Computed values

crystal	case	theory	remark	result
added oxygen atom in amorphous Ru46W28N26	in one cell, at the highest saddle of the easiest endless path, with nearby atoms W 1.95, Ru 1.98, Ru 2.00 Å away, without zero-point energy	RPBE on rescaled r2SCAN geometries	not checked against measurements; for H in metallic glasses such barriers are mostly above the measured ones; a learned potential made the glass	activation energy for permeation per atom relative to triplet O2 gas 0.27 eV
added fluorine atom in amorphous W64B20N16	mean over cells, without zero-point energy	RPBE on rescaled r2SCAN geometries	not checked against measurements; one hop may have a higher saddle; a cell of the glass isn't fully settled; the settled glass's own saddles weren't calculated, which makes the barrier unsure; an unconverged hop may be higher; leaves out a cell with no converged saddle; for H in metallic glasses such barriers are mostly above the measured ones; a learned potential made the glass	permeation activation energy EP per atom with respect to F2 gas 1.01 eV
added helium atom in amorphous W2N	in one cell, at the highest saddle of the easiest endless path, with nearby atoms W 1.85, W 2.04, N 2.27 Å away, without zero-point energy	PBEsol on rescaled r2SCAN geometries	not checked against measurements; for H in metallic glasses such barriers are mostly above the measured ones; a learned potential made the glass	Ea,perm per atom (He gas reference) 3.91 eV; activation barrier for diffusion 2.74 eV
added hydrogen atom in amorphous W64B20N16	mean over cells, without zero-point energy	PBEsol on rescaled r2SCAN geometries	not checked against measurements; for H in metallic glasses such barriers are mostly above the measured ones; a learned potential made the glass	permeation activation energy EP per atom with respect to H2 gas 0.68 eV; activation barrier for diffusion 0.90 eV
added nitrogen atom in amorphous Ta50C25N25	in one cell, at the highest saddle of the easiest endless path, with nearby atoms C 1.48, Ta 2.06, Ta 2.06, Ta 2.09 Å away, without zero-point energy	RPBE on rescaled r2SCAN geometries	not checked against measurements; a cell of the glass isn't fully settled; the settled glass's own saddles weren't calculated, which makes the barrier unsure; exchange with the host's own atoms wasn't searched, and may be easier; for H in metallic glasses such barriers are mostly above the measured ones; a learned potential made the glass	permeation activation energy EP per atom with respect to N2 gas 1.73 eV
added sulfur atom in amorphous Ru50Ta50	mean over cells, without zero-point energy	PBEsol on rescaled r2SCAN geometries	not checked against measurements; the chain of hops may not join up in DFT; for H in metallic glasses such barriers are mostly above the measured ones; a learned potential made the glass	activation energy for permeation per atom relative to triplet S2 gas -0.01 eV; activation barrier for diffusion 2.29 eV
added nitrogen atom in amorphous Ir45Ta55	in one cell, at the highest saddle of the easiest endless path, with nearby atoms Ta 1.98, Ir 2.05, Ta 2.12, Ta 2.37 Å away, without zero-point energy	RPBE on rescaled r2SCAN geometries	not checked against measurements; for H in metallic glasses such barriers are mostly above the measured ones; a learned potential made the glass	permeation activation energy EP per atom with respect to N2 gas 0.89 eV; activation barrier for diffusion 3.21 eV
added hydrogen atom in amorphous W36Si14N50	in one cell, at the highest saddle of the easiest endless path, with nearby atoms Si 1.63, W 1.76, N 2.09 Å away, without zero-point energy	RPBE on rescaled r2SCAN geometries	not checked against measurements; for H in metallic glasses such barriers are mostly above the measured ones; a learned potential made the glass	permeation activation energy EP per atom with respect to H2 gas 1.33 eV; activation barrier for diffusion 1.56 eV
added bromine atom in amorphous Ta2N	mean over cells, without zero-point energy	r2SCAN meta-GGA	not checked against measurements; a cell of the glass isn't fully settled; the settled glass's own saddles weren't calculated, which makes the barrier unsure; an unconverged hop may be higher; for H in metallic glasses such barriers are mostly above the measured ones; a learned potential made the glass	permeation activation energy EP per atom with respect to Br2 gas 4.45 eV
added nitrogen atom in amorphous Ta50Si20N30	in one cell, at the highest saddle of the easiest endless path, with nearby atoms Si 1.76, Ta 2.04, Ta 2.13 Å away, without zero-point energy	PBEsol on rescaled r2SCAN geometries	not checked against measurements; exchange with the host's own atoms wasn't searched, and may be easier; for H in metallic glasses such barriers are mostly above the measured ones; a learned potential made the glass	permeation activation energy EP per atom with respect to N2 gas 0.37 eV; activation barrier for diffusion 1.47 eV
an extra C atom in amorphous MoN	in one cell, at the highest saddle of the easiest endless path, with nearby atoms Mo 1.91, N 1.95, Mo 2.07, Mo 2.22 Å away, without zero-point energy	RPBE on rescaled r2SCAN geometries	not checked against measurements; the glass itself settled at a saddle, which makes this unsure; for H in metallic glasses such barriers are mostly above the measured ones; a learned potential made the glass	Q_perm per atom, from diamond 2.70 eV; activation barrier for diffusion 2.75 eV
added oxygen atom in amorphous Cu50Zr50	in one cell, at the highest saddle of the easiest endless path, with nearby atoms Zr 2.04, Zr 2.05, Zr 2.06, Cu 2.07 Å away, without zero-point energy	PBEsol on rescaled r2SCAN geometries	not checked against measurements; for H in metallic glasses such barriers are mostly above the measured ones; a learned potential made the glass	activation energy for permeation per atom relative to triplet O2 gas -3.67 eV; activation barrier for diffusion 2.04 eV